half-Heusler BiCoZr (-2% [110] uniaxial strain) was studied in hybrid DFT (HSE06), where its theoretical band gap equals 1.2 eV.

SrSi2 (strontium disilicide) (space group No. 129) was studied in hybrid DFT (HSE06), where its density of states within about 0.2 eV of the Fermi level equals 0.502 states/eV per atom.

Within DFT (PBEsol), Ag2BeGeSe4 (space group No. 121) is found to have a volume of 22 Å³ per atom.

MoZr7 (space group No. 123) was studied in hybrid DFT (HSE06), where its volume equals 22 Å³ per atom.

AlInB2P4 (space group No. 25) was studied in AK13 (remark: doubtful), where its hole mass (harmonic mean over directions) equals 0.473 m_e.

Pt2TiSe5Te (space group No. 8) (same cell size and shape as ZrPt2Se5Te) was studied in r²SCAN+D3(BJ) (remark: without LO-TO splitting), where its highest zone-center phonon frequency equals 296 cm⁻¹.

Within WC, Ag2SrTe2 (space group No. 164) (remark: without LO-TO splitting) is found to have a highest zone-center phonon frequency of 137 cm⁻¹.

In2B2As3Sb (space group Cm) was studied in hybrid DFT (HSE06), where its formation energy equals 0.1 eV per atom.

Within hybrid DFT (HSE06), Hf3TaP (space group Pm-3m) (remark: without LO-TO splitting) is found to have a highest zone-center phonon frequency of 530 cm⁻¹.

Within PET-MAD-S 1.6 (machine-learned potential), PtMgLiAs (space group No. 216) (same cell size and shape as LiMgPtSb) (remark: without LO-TO splitting) is found to have a highest zone-center phonon frequency of 297 cm⁻¹.

Within DFT (LDA), Nb3HfC2P2 (space group No. 156) is found to have a density of states within about 0.2 eV of the Fermi level of 0.250 states/eV per atom.

PdHfSi (space group No. 12) was studied in DFT (r2SCAN), where its density of states within about 0.2 eV of the Fermi level equals 0.356 states/eV per atom, its shear modulus (Hill average) equals 87.17 GPa, its Young's modulus (Hill average) equals 225.3 GPa, its energy relative to the Pnma structure equals 89.21 meV/atom, its Poisson's ratio (Hill average) equals 0.292 and its longitudinal speed of sound in a polycrystal equals 5.252 km/s.

Ca2BaBr6 (space group No. 162) (-1.2% [0001] uniaxial strain) was studied in DD-RSH-CAM, where its theoretical band gap equals 7.6 eV.

ordered Zr0.5Ti0.5S2 (space group No. 164) (-2.25% equibiaxial strain in (0001), other strain components zero) was studied in r²SCAN+D3(BJ), where its mean distance to the nearest neighbour equals 2.475 Å, its shortest distance from Ti to its first shell of neighbours equals 2.430 Å and its longest distance from Ti to its first shell of neighbours equals 2.430 Å.

Within DFT (PBEsol), ordered Ti0.2Hf0.8 (space group No. 166) (remark: without LO-TO splitting) is found to have a highest zone-center phonon frequency of 159 cm⁻¹.

Within HISS, NbTaCS2 (space group No. 12) is found to have a theoretical band gap of 0.0 eV.